Calculated properties

DFT (LDA) gives CdSr2H6 (I4/mmm) (remark: doubtful: the gap is so narrow that the bands may be inverted) an average electron effective mass of 0.41 m0.

DFT (LDA) gives C6H13ClN2 (Cmc21) (at 3 GPa) an average electron effective mass of 1.02 m0.

r2SCAN+rVV10 predicts that HP-bismuth trioxide has an average electron effective mass of 0.32 m0.

DFT (r2SCAN) gives arsenopyrite-type iridium pernitride (-2.25% (100) biaxial strain, out-of-plane dimension fixed) an average electron effective mass of 1.63 m0.

DFT (r2SCAN) gives ZrGeO4 (P4/nbm) (-1% biaxial strain in the (001) plane) an average electron effective mass of 1.12 m0.

DFT (r2SCAN) predicts that Al2Sc2YN5 (C2/m) (biaxially strained by -0.5% in the (001) plane) has an average electron effective mass of 0.40 m0.

DFT (LDA) predicts that CuBaTeF (P4/nmm) has an average electron effective mass of 0.32 m0.

hybrid DFT (HSE06) predicts that ilmenite cadmium metastannate (R-3) (under uniaxial strain of +2.4% in the [1-100] direction, other dimensions fixed) has an average electron effective mass of 0.21 m0.

DFT-PBEsol gives CsAsH4 (C2) an average electron effective mass of 0.43 m0.

DFT (r2SCAN) predicts that KCsGe2Sb2 (P3m1) has an average electron effective mass of 0.12 m0.

N12 predicts that SrPtTeO6 (P312) (remark: doubtful) has an average electron effective mass of 2.35 m0.

TASK predicts that AgCaTeF (P4/nmm) (under uniaxial strain of +1% in the [001] direction, other dimensions fixed) has an average electron effective mass of 0.37 m0.

DFT-PBEsol gives Sr4BaO5 (I4/m) (remark: doubtful) an average electron effective mass of 0.50 m0.

mTASK predicts that Ag3CuS2 (I41/a) (+0.8% biaxial strain in the (001) plane) (remark: doubtful: the result may have an error that comes from the set-up or the analysis) has an average electron effective mass of 0.52 m0.

DFT-PBEsol gives Al6GaP2As5 (Imm2) (remark: doubtful) an average electron effective mass of 0.34 m0.

DFT (LDA) predicts that C2H6Hg (P21/c) (pressurized to 1 GPa) (remark: doubtful) has an average electron effective mass of 1.37 m0.

DFT-PBEsol gives WMg3N4 (C2/m) (biaxially strained by -0.5% in the (001) plane) an average electron effective mass of 1.11 m0.

r2SCAN+D3(BJ) predicts that benzene I (C6H6) (biaxially strained by +1.5% in the (010) plane) has an average electron effective mass of 1.75 m0.

DFT-PBEsol predicts that Sn2Ge2SeTe3 (Cm) (remark: doubtful: the gap is so narrow that the bands may be inverted) has an average electron effective mass of 0.13 m0.

GLLB-SC gives rocksaline MoMgN2 (ε_[11-20] = -0.5%, uniaxial) an average electron effective mass of 0.59 m0.

HSE06+D3(BJ) predicts that C8H6F4 (P-1) (remark: doubtful) has an average electron effective mass of 2.18 m0.

AM05 predicts that Zr3SiO8 (I-42m) has an average electron effective mass of 1.46 m0.

LAK gives lead tetragermanate (C2) (ε_[100] = +2.4%, uniaxial) (remark: doubtful) an average electron effective mass of 1.90 m0.

DFT-PBEsol predicts that Ga4BPAs4 (Imm2) (remark: doubtful: the gap is so narrow that the bands may be inverted) has an average electron effective mass of 0.20 m0.